DFT results

RPBE predicts that a single Co adatom on two layers of pseudomorphic Ir on Rh(111) (remark: the same calculation in r2SCAN+rVV10 missed its lab check on metal adatoms; the added element's arrangement is assumed) has an energy of adsorption from the free atom (negative for stable adsorption) of -3.525 eV.